Calculated properties

Compound  Space group  System  Functional  Remark  Result
InAlP2  P-4m2  at 0.5 GPa  GFN1-xTB (tight binding)  without LO-TO splitting  highest Γ-point phonon frequency 381 1/cm
HgCd5Se4Te2  No. 156  +1.5% uniaxial strain along [11-20]  r2SCAN  doubtful: the gap is so narrow that the bands may be crossed or inverted  calculated min. direct gap 0.100 eV
Zn2RuZr3  No. 123  -  PET-OMat-S (machine-learned potential)  -  Hill shear modulus 41.65 GPa; Young's modulus (Voigt–Reuss–Hill average) 112.1 GPa; C11 170.9 GPa; C12 97.51 GPa; C13 104.6 GPa; C33 141.3 GPa
Al6Ga2Mn  No. 189  -  PBEsol  -  density of states within about 0.2 eV of the Fermi energy 0.348 states/eV per atom
Sr2BiNbO6  R-3  -  r2SCAN  -  hole eff. mass (directional harmonic avg.) 0.437 m_e
Ga3Co2Ru  No. 123  -  HSE06  -  formation energy -0.20 eV/atom
NbAg4  I4/m  -  WC  -  density of states within about 0.4 eV of the Fermi energy 0.837 states/eV per atom
Lu2AsBi  No. 166  -  HISS+SOC  -  lowest optical phonon frequency at Γ (imaginary shown as negative) 86.21 1/cm
ordered Hf0.5Zr0.5B  No. 38  -  WC  -  density of states within about 0.2 eV of the Fermi energy 0.658 states/eV per atom; mean Fermi velocity ⟨v_F⟩ 3.663 10⁵ m/s
Nb2HfC3  No. 164  -  WC  -  density of states within about 0.2 eV of the Fermi energy 0.306 states/eV per atom
Bi3Mg4K  No. 166  -  HSE06  -  volume 32.3 Å3/atom
B20 RuGe  -  -1% uniaxial strain along [110]  SevenNet-0 (machine-learned potential)  without LO-TO splitting  highest Γ-point phonon frequency 224 1/cm
AgC2N3  No. 62  +1% biaxial strain in the (001) plane  HSE06  -  calculated min. direct gap 5.144 eV
HfZrCdAg  P4mm  -  r2SCAN+SOC  -  formation energy -0.12 eV/atom
AgCd  No. 129  -  vdW-DF3-opt1  -  density of states within about 0.2 eV of the Fermi energy 0.254 states/eV per atom; mean Fermi velocity ⟨v_F⟩ 12.78 10⁵ m/s
Ga2Y  No. 191  -  r2SCAN  -  density of states within about 0.4 eV of the Fermi energy 0.361 states/eV per atom; highest Γ-point phonon frequency of the simulation cell 278.9 1/cm
Sr2CuZn  R3m  -  vdW-DF3-opt2  -  density of states within about 0.2 eV of the Fermi energy 0.659 states/eV per atom; mean Fermi velocity ⟨v_F⟩ 5.062 10⁵ m/s
OsTaLiGe  No. 216  -  PBEsol  -  volume 14.1 Å3/atom
Zn2Au2YMg  No. 164  -  PBEsol  without LO-TO splitting  highest Γ-point phonon frequency 250 1/cm
AuSbS2  No. 2  -  PBEsol  -  volume 25.3 Å3/atom
SnHfSe3S  No. 8  -  HSE06+D3(BJ)  -  calculated E_g 1.20 eV
CsK2Sb  Fm-3m  -3% biaxial strain in the (001) plane, other dimensions held  BEEF-vdW  -  energy relative to the unstrained structure 7.273 meV atom⁻¹; average in-plane stress (σ_xx + σ_yy)/2 (tensile > 0) -0.925 GPa
InSn  P4/mmm  +2% uniaxial strain along [100], other dimensions held  r2SCAN  without LO-TO splitting  highest Γ-point phonon frequency 76 1/cm
HfBi2CdO6  No. 146  on the lattice of MgBi2HfO6  r2SCAN  without LO-TO splitting  highest Γ-point phonon frequency 709 1/cm
HgBe3Te4  No. 215  -  PET-OMAD-S (machine-learned potential)  -  volume 25.0 Å3/atom
Al2In2AsN3  No. 156  -  r2SCAN  -  formation energy -0.54 eV/atom
WV  No. 227  -  HSE06  without LO-TO splitting  highest Γ-point phonon frequency 300 1/cm
SnMnS4  No. 10  -  optB88-vdW  doubtful: it includes the strain energy of another functional's geometry  formation energy -0.59 eV/atom
PdAg5  No. 155  -  r2SCAN  without LO-TO splitting  highest Γ-point phonon frequency 174 1/cm
CuBa2O2F  No. 166  +2% biaxial strain in the (0001) plane  LDA  -  calculated min. direct gap 2.120 eV
RhLaAsF  No. 129  -  PET-MAD-S 1.6 (machine-learned potential)  -  C44 56.36 GPa; ν_VRH 0.316; polycrystalline longitudinal sound velocity 4.477 km/s; speed of sound (shear waves, polycrystal) 2.320 km/s; elastic-constant Debye temperature T_D 296.9 K
Sn3Se4  No. 12  -  HSE06  -  volume 27.9 Å3/atom